When Zr8N5 (P-4m2) is calculated with r²SCAN, the shortest Zr–N distance is 2.18 Å.